Calculated properties

With B3LYP, we obtain for MgPb₂Se₃ (P3̄m1, #164) (-2.4% biaxial strain in the (0001) plane) a calculated smallest direct gap of 1.656 eV.
Calculations on ordered PbS₀.₆Se₀.₄ (R3̄m, #166) with HSE06 yield a volume of 27.7 Å³ per atom.
Calculations on CsLaTl₂I₆ (R3, #146) with HSE06 yield a calculated smallest direct gap of 4.003 eV.
With LDA, we obtain for ScCu2InO4 (P-3m1) a volume of 12.8 Å³ per atom.
Calculations on TiVW (I4mm, #107) with PBEsol (remark: without LO-TO splitting) yield a top optical phonon of 274 cm⁻¹.
With HSE06, we obtain for WNi₃Ga₂ (P4/mmm, #123) a volume of 12.3 Å³ per atom.
With HSEsol, we obtain for ordered InAs₀.₈Sb₀.₂ (R3m, #160) a calculated band gap of 0.00 eV.
With r2SCAN, we obtain for W₂GaP (P4mm, #99) an energy of formation of -0.06 eV per atom.